DFT results

According to rSCAN, BaSrTi2O6 (space group Fm-3m) (remark: doubtful: it includes the strain energy of another functional's geometry) has a formation energy referenced to the I4/mcm phases of SrTiO₃ and BaTiO₃ of 9.046 meV per atom.